First-principles data

Compound  Case  Theory  Remark  Reaction energy without zero-point or thermal corrections [eV]  ΔG at 200 °C with each gas at 1 bar [eV]  ΔG at 300 °C with each gas at 1 bar [eV]  ΔG at 400 °C with each gas at 1 bar [eV]
reaction Ru(cymene)(chd)(g) + 32 O3(g) → Ru(s) + 16 CO2(g) + 11 H2(g) + 32 O2(g)  chd: 1,3-cyclohexadiene, cymene: p-cymene  optB88-vdW//rev-vdW-DF2  this method missed its lab check, putting depositions too far uphill  -105.84  -124.23  -127.77  -131.26
reaction MoOF4(g) + 1/2 (CH3)2NNH2(g) → Mo(s) + CO(g) + 1/2 N2(g) + 4 HF(g)  -  rev-vdW-DF2  this method missed its lab check, putting depositions too far uphill  3.15  0.23  -0.33  -0.89
reaction Rh(CH2CHCH2)3(g) + 18 N2O(g) → Rh(s) + 9 CO2(g) + 15/2 H2(g) + 18 N2(g)  -  RPBE//rev-vdW-DF2  this method missed its lab check, putting depositions too far uphill  -42.93  -55.13  -57.23  -59.39
the reaction MoCl5(g) + 13/4 SiH2I2(g) → MoSi2(s) + 5/4 SiCl4(g) + 13/2 HI(g)  -  r2SCAN+rVV10//rev-vdW-DF2  this method missed its lab check, putting depositions too far uphill  -0.66  -2.63  -2.98  -3.34